First-principles data

* H_i near the Si3N4/GaN interface, both polar faces of GaN, Ga-polar (0001) GaN/Si3N4 interface #1, site 2.3 Å into GaN, 1-fold coordinated to N at q = +1, 2-fold to Ga at q = -1: HISS (remark: one site in one model; a metastable level in HSE06; the same calculation in HSE06 missed its lab check) ε(0/-1) − E_VBM, GaN 2.29 eV
* interstitial B at the coincidence heterointerface joining Si-terminated NiSi2(111) to N-terminated TiN(111), Γ = 1/0.88 atoms/nm², 7:12 interface supercell, twisted by 10.9°, TiN lattice strained -2.8% and -2.8%: DFT (r2SCAN) (remark: not checked against measurements; an idealized interface, with no sites tried inside the TiN; the conductor would break within itself first; the fracture surfaces are metastable) surface segregation energy of an interstitial solute from bulk NiSi2 onto the NiSi2 fracture surface (< 0 when bound) -3.17 eV
* clean GaP(110) slab, etch step NF3(g) → F (on 1 Ga) + NF2 (on 1 P) (NF3 breaking its N-F bond), lateral cell area of 1.25 nm²: transition-state theory on RPBE//r2SCAN+rVV10 (remark: not checked against measurements) log10 of the pseudo-first-order rate constant in s⁻¹ per free site, from the gas at 1 Torr and 25 °C -5.9, log10 of the pseudo-first-order rate constant in s⁻¹ per free site, from the gas at 1 Torr and 250 °C -2.3, log10 of the pseudo-first-order rate constant in s⁻¹ per free site, from the gas at 1 Torr and 600 °C -0.2
* ZnTe in F-43m, P on Te's site next to interstitial H, charge 0, C3v symmetry, local vibrational mode: the 2nd highest of 7 found about its light atoms, a bend or wag of H across its bond to P, 2-fold degenerate: RPBE at r2SCAN's lattice (remark: the defect has a further local mode, which wasn't calculated) harmonic vibrational frequency (64-site supercell, single k-point) 463 cm-1
* elementary step Al(C2H5)3* + Ti(CH3)Cl3* → Al(C2H5)3Cl* + Ti(CH3)Cl2* on Al-terminated Al3Ti(110): harmonic transition-state theory on rev-vdW-DF2 (remark: this method missed its lab check on barriers; the path's real top is probably higher; only an estimate, as no saddle converged; a reactant or product has no intact minimum) base-10 logarithm of the per-site reverse rate constant in s⁻¹ at 300 °C and unit coverages 6.4
* Mg on Zr's site in amorphous Ru50Zr50, mean over sites: PBEsol on r2SCAN geometries (remark: not checked against measurements; a learned potential made the glass; only 1 site gave a value) substitutional formation energy referenced to bulk Mg and bulk Zr 1.14 eV
* monoclinic ZrO2 in No. 14, F substitutional on O paired with an interstitial F atom, charge -1, spin 1/2, on the O site with 3 Zr at a mean 2.09 Å, about C1 symmetry, nucleus: Zr with 6 O at 2.13 to 2.30 Å and 2 F at 2.31 to 2.52 Å, with the most spin: hybrid DFT (HSE06) (remark: hardly checked against measurements for such a metal; much of the isotropic part may be the PAW potential's error; the isotropic part is numerically unsure by about 3 MHz; the orbital term is left out, and may be large; the isotropic part lacks core polarization) a_iso(⁹¹Zr) 100 MHz
* amorphous In-Ga-Zn oxide (In:Ga:Zn = 2:1:2), O atom (neighbours Ga at 1.86 Å (which has 4 O), Zn at 2.00 Å (4 O), In at 2.19 Å (5 O), In at 2.57 Å (4 O); 2.23 Å from the defect) at an O vacancy (charge 0; the missing O was bonded to 2 In and 1 Ga; nearest metals In at 1.5 Å, In at 2.0 Å, Ga at 2.1 Å, Ga at 3.2 Å and Zn at 3.4 Å): r2SCAN ΔSCF (remark: not checked against measurements; a learned potential made the glass) EB(O 1s) − ⟨EB(O 1s, defect-free film)⟩ -0.04 eV
* gas-phase protolysis MoH2Cp2 + CH3CH2OH → MoH(CH3CH2O)Cp2 + H2: PBE0-D3(BJ)//ωB97X-D3(BJ) (remark: the same calculation in ωB97M-V missed its lab check on activation energies) activation enthalpy at 298 K relative to the separated reactants on the singlet surface 219.0 kJ mol⁻¹
* a single H adatom on Ir(110): transition-state theory on PBEsol (remark: the same calculation in r2SCAN+rVV10 missed its lab check on barriers) site-to-site jump frequency per path along the easiest direction at 25 °C 4.2e+10 s⁻¹, site-to-site jump frequency per path along the easiest direction at 100 °C 1.4e+11 s⁻¹, site-to-site jump frequency per path along the easiest direction at 250 °C 5.9e+11 s⁻¹
* C-type Y2O3, Zn substitutional on Y, charge +2, spin 3/2, on the Y site with 6 O at a mean 2.28 Å, about C3 symmetry, nucleus: Zn with 3 O at 1.94 Å, part of the defect, 2.91 Å from the atom with the most spin: hybrid DFT (HSE06) (remark: a lower, rearranged state exists; the ground state is unsure) eQV_zz/h (⁶⁷Zn) 60.2 MHz, EFG asymmetry parameter η 0.00, site spin magnetisation (Voronoi-cell integration) -0.005 electrons, s contribution to the site's PAW-sphere spin magnetisation -0.004 electrons, l = 1 component of the spin population in the atom's PAW sphere -0.005 electrons, d-orbital spin population in the atom's PAW sphere 0.007 electrons
* hydroxylated wurtzite ZnO(0001) (5.6 bridging OH nm⁻²), reaction O-H* + Zn(acac)2 → O-Zn(acac)* + Hacac (first ligand exchange), 1.08 nm² slab cell: rev-vdW-DF2//r2SCAN+rVV10 (remark: r2SCAN+rVV10 missed its lab check on barriers; crowded by its periodic images; the polar slab has an unscreened field) energy barrier measured from the adsorbed state 1.09 eV, ETS − E(separated reactants) -0.59 eV, reverse barrier (from the adsorbed state) 0.61 eV
* diamond (C), substitutional Be atom, charge -1, spin 1/2, about C3v symmetry, nucleus: C with 4 C at 1.53 to 1.55 Å, 4.02 Å from the atom with the most spin, mean of 3 alike: r2SCAN on HSE06 geometries site spin magnetisation (Voronoi-cell integration) 0.019 electrons
* near-interface Ga vacancy, SiO2 on the polar faces of GaN, GaN side of interface 1, the Ga-face (0001) of GaN facing SiO2, 3.3 Å in, 4 N neighbours: DFT (r2SCAN) (remark: one site in one model; the defect moves or rebonds away from this site; the same calculation in HSE06 missed its lab check) ε(+3/+2) − E_VBM, GaN 0.37 eV, ε(+2/0) − E_VBM, GaN 0.07 eV
* α-Al2O3 in No. 167, C substitutional on Al paired with a F substitutional on O, charge +1, spin 1/2, about C1 symmetry, nucleus: Al with 6 O at 1.76 to 2.17 Å, 3.14 Å from the atom with the most spin: hybrid DFT (HSE06) (remark: the isotropic part lacks core polarization) a_iso(²⁷Al) 13.2 MHz, ²⁷Al anisotropic hyperfine constant b (A∥ = a + 2b) 1.36 MHz
* zircon-type HfSiO4, P substitutional on Si paired with an interstitial H atom, charge -1, spin 1/2, about C1 symmetry, nucleus: P with 1 H at 1.40 Å and 4 O at 1.69 to 1.78 Å, part of the defect and with the most spin: hybrid DFT (HSE06) (remark: this charge is never the stable one; the isotropic part lacks core polarization) ³¹P A-tensor principal component of least magnitude 2220 MHz, intermediate-magnitude principal value of the ³¹P hyperfine tensor 2223 MHz, ³¹P A-tensor principal component of greatest magnitude 2633 MHz
* reaction ScI* + H* → Sc* + HI* on Sc/Si-terminated ScSi(010) (axes c < a < b): optB88-vdW//rev-vdW-DF2 (remark: this method puts whole depositions too far uphill) energy of reaction with all species adsorbed separately 2.87 eV
* Si-I, substitutional S atom paired with a substitutional S atom, charge +1, spin 1/2, about D3d symmetry, nucleus: Si with 4 Si at 2.35 to 2.37 Å, 2.36 Å from the atom with the most spin, mean of 12 alike: DD-PBE0 on HSE06 geometries (remark: probably depends on the cell's size; sensitive to the k-mesh) site spin magnetisation (Voronoi-cell integration) 0.010 electrons
* Co in No. 225, B step edge (close-packed, triangular microfacet) on the (111) face, 7-fold coordinated Co atom (neighbors within 2.94 Å) on the stepped (331) surface with 5.0 Å wide terraces and unreconstructed single-layer steps: DFT (PBEsol) outward relaxation perpendicular to the vicinal surface relative to the bulk-terminated position -0.11 Å, average bond length change relative to bulk -2.1 %, occupied d-band center relative to the Fermi level -2.00 eV, on-site magnetic moment m 1.80 μ_B
* zinc-doped GaAlAs2 (P-4m2) with [Zn_Ga] = 1.4×10²¹ cm⁻³ (12.5% of that sublattice), ordered alloy, neutral dopants in a periodic supercell, undoped r2SCAN lattice parameters, without SOC: DFT (r2SCAN) (remark: not checked against measurements) ΔE_VBM (doped minus undoped, host cores aligned) 0.134 eV, band-unfolding weight of the VBM state 96 %, VBM weight on Zn 3.6 %, doping-induced conduction band edge shift (aligned at the host cores) 0.176 eV, spectral weight PKm(k) of the conduction band edge state 96 %, Zn character of the CBM 3.0 %
* the reaction SiF2CH3* → CH3* + SiF2* on Pt(111): RPBE//rev-vdW-DF2 (remark: not checked against measurements) energy of reaction with all species adsorbed separately -0.24 eV
* a-SiO2 with a free-OH surface coverage of 1.4 groups/nm², etch step (*O)3SiF + HF(g) + NH3(g) → (*O)2SiF2 + *OH + NH3(g) (HF breaking the Si-O back bond, with NH3 as the proton's relay), Si site with initial bond lengths Si-F 1.58 Å and Si-O 1.63, 1.63, 1.65 Å, breaking the 1.65 Å bond, 1.45 nm² cell: HSE06-D3(BJ)//r2SCAN+rVV10 (remark: r2SCAN+rVV10 missed its lab check on barriers; a barrierless path may exist; a higher saddle may lie on the way; one patch of a glass that a learned potential made; one site of one small amorphous model; the saddle covers only a later part of the step; the surface is metastable, as it has a lower form) activation energy relative to the start of the reaction path 0.07 eV, energy of the transition state with respect to the infinitely separated reactants -1.29 eV, overall energy barrier (largest increase from any state to a subsequent one, including desorption) 0.58 eV
* reaction Si2H6* → SiH3SiH2* + H* on Si-terminated CoSi2(111) precovered with 2.7 Me-amd per nm², 1.49 nm² cell, Me-amd: N,N'-dimethylacetamidinate: RPBE//rev-vdW-DF2 (remark: not checked against measurements; the layer rearranges into a lower form than its reference; the layer rearranges into a higher form than its reference, and a lower one may exist; the layer has a lower arrangement that the search missed) energy of reaction with all species adsorbed separately 0.62 eV
* YAG (Y3Al5O12) in No. 230, K substitutional on Y: r2SCAN with HSE06 band edges (remark: a further charge may be stable) maximum stable charge state 0.00 e, minimum stable charge q_min -2 e
* MoF6 adsorbed on bare Cu(100), coverage 0.99 per nm², intact: vdW-DF2 (remark: the same calculation in r2SCAN+rVV10 missed its lab check) adsorption energy E_ads (negative = exothermic) -1.60 eV
* one Cl atom on free-standing monolayer 1H-WS2 with two S vacancies, one in each face and as close as they can be, at the transition state for passing through: r2SCAN+rVV10 (remark: bonds of the sheet break open) distance to the membrane center plane 0.02 Å, Bader effective charge of Cl -0.74 e, magnetic moment on Cl within the projector augmented-wave sphere 0.01 μ_B, d_min(guest Cl–sheet W) 2.20 Å, largest sheet-atom displacement 0.63 Å, deformation energy E_def of the sheet 4.74 eV
* amorphous In-Zn oxide (In:Zn = 1:5), Zn atom (bonded to 4 O; to 5 O without the defect; 3.66 Å from the defect) at an O vacancy (charge +2; the missing O was bonded to 2 In and 2 Zn; nearest metals In at 2.2 Å, Zn at 2.2 Å, In at 2.4 Å, Zn at 2.5 Å and Zn at 3.2 Å): LAK on r2SCAN geometries (remark: such values missed their lab check; a learned potential made the glass; the structure isn't a minimum in HSE06) ⁶⁷Zn quadrupole coupling constant (C_Q) 22.1 MHz
* non-crystalline In–Ga–Zn oxide with [In]:[Ga]:[Zn] = 3:2:1, Ga atom (bonded to 4 O; 3.76 Å from the defect) at an O vacancy (charge 0; the missing O was bonded to 1 In and 2 Ga; nearest metals Ga at 1.5 Å, Ga at 1.7 Å, In at 2.7 Å, Ga at 3.3 Å and Zn at 3.6 Å): DFT (r2SCAN) (remark: such values missed their lab check; a learned potential made the glass) ⁷¹Ga quadrupole coupling constant (C_Q) 17.9 MHz, EFG asymmetry parameter η 0.19
* amorphous AlN with one added Ti atom, q = +1, EF = Eg/2 above the VBM, average of the lowest-energy sites of all cells: PBEsol on r2SCAN geometries (remark: not checked against measurements; a learned potential made the glass; an electronic state is unsure) E_sol (ref. bulk Ti) 0.11 eV, solution energy relative to a free Ti atom -5.72 eV
* reconstructed bare monoclinic HfO2(001) with O then replaced by S at 0.9 per nm², recoil ejection of S from the surface, individual trajectory of sulfur recoiling perpendicularly outward from the very top of the slab, initial kinetic energy 8.566 eV, 3 S–Hf bonds to the surface, 0 K, 1.06 nm² cell: r2SCAN molecular dynamics kinetic energy of the sulfur atom's motion normal to the surface at 93.75 fs into the trajectory 0.66 eV
* the gas-phase dissociative ionization e⁻ + BMe3(PMe3) → BMe3 + PMe3⁺ + 2 e⁻: r2SCAN-D4//ωB97X-D3(BJ) (remark: not checked against measurements) 0 K thermochemical threshold energy 8.26 eV
* a free-standing (110) film of 6 cation layers cut from rutile (P42/mnm) SnO2, 2×1 cell, bare, doped with 2 In for Sn and 1 O vacancy per 43 Å² cell, dopants in the middle layers: PBEsol on r2SCAN+rVV10 geometries (remark: not checked against measurements) solution energy (taking up bixbyite In2O3 and giving off rutile SnO2) 1.114 eV per In, absolute value of the change in the vacuum potential jump on dopant incorporation 0.01 eV